compound; space group; case; lab value; theory; remark; largest atomic spin magnetic moment [μ_B]
ferric antimonate; Cmmm, #65; -; -; r²SCAN; -; 3.931
C; -; B substituting for C in a sheet, 1 in 32; -; HSE06; -; 0.129
NdOI; P4/nmm, #129; sheet, 1L; -; PBE+D3(BJ); -; 2.872
ZnMnSe2; P3m1, #156; (11-20) slab, slab thickness = 6.1 Å; -; LDA; -; 4.753
InGaAl2O6; R3; Zn substituting for Ga, 1 in 4; -; PBE; -; 0.114
Ti3ZrHf4S16; P-3m1, #164; neutral hafnium self-interstitial, calculated in a cell of 24 atoms; -; r²SCAN+D3(BJ); -; 0.000
ZrHf3Se8; P2/m, #10; neutral missing hafnium atom (site 1 of 3), calculated in a cell of 24 atoms; -; vdW-DF-C09; -; 0.001
BiCe2O2; I4/mmm, #139; (101) slab, slab thickness = 7.6 Å; -; PBEsol; -; 0.603
perovskite calcium manganese oxide; Pnma, #62; -; ordered moment = 2.7 μB (perovskite, for Mn, 97% of Mn as Mn4+); PBE; not the ground state; 2.441
AgInFe4O8; I-4m2; -; -; WC; -; 3.651
MnMgO2; C2/m, #12; -; -; LDA+U; -; 4.591
Pb11AlS4Se4Te4; P3m1, #156; -; -; r²SCAN; doubtful: the moment doesn't fit the electron count, so bands are partly filled on this k-mesh; 0.085
Sr2NiTeO6; I4/m; -; -; PBE; -; 1.568
copper(II) aluminate spinel; -; -; -; vdW-DF-cx; -; 0.602
Al4PAs3; Amm2, #38; neutral missing aluminum atom (next to 4 As), calculated in a cell of 64 atoms; -; r²SCAN; -; 0.250
cobalt(II) aluminate spinel; -; -; ordered moment = 1.9 μB (spinel, for Co, collinear, along [001]); PBE; -; 2.524